Calculated properties

In2AlGaP2As2 [Pm], 3/3 SL
functional: HSE03
computed band gap: 1.00 eV

ScVSi2 [Pmn21]
functional: GGA-PBEsol
computed band gap: 0.00 eV

Li2NbBiO6 [R-3], 1/1 SL
functional: HSE06@PBE
computed band gap: 2.70 eV

PdIrCo2Si4 [Pm], 1/1 SL
functional: TPSS
computed band gap: 0.00 eV

2H-tungsten diselenide
functional: HSE06@PBE
computed band gap: 1.26 eV
experiment: band gap = 1.22 eV (indirect)

SnSSe, free-standing 2D crystal
functional: PBE0@PBE
computed band gap: 2.41 eV

Li4ZnFeO4 [P-3m1], 1/1 SL
functional: DFT-LDA
computed band gap: 0.00 eV

GaNiZn2Sb2 [P-4m2], 2 + 2 superlattice
functional: DFT-LDA
computed band gap: 0.00 eV

Sc2TaNbO8 [Cmmm], 1/1 SL
functional: PBE0
computed band gap: 4.50 eV

MoWB4 [P-6m2], 2/2 SL
functional: WC
computed band gap: 0.00 eV

Fe2Pt4CuNi [Pmma], 2/2 SL
functional: GGA-PBE
computed band gap: 0.00 eV

InGaSSe, free-standing 2D crystal, bilayer, 0° twist, S atop Se
functional: PBE+D3(BJ)
computed band gap: 1.32 eV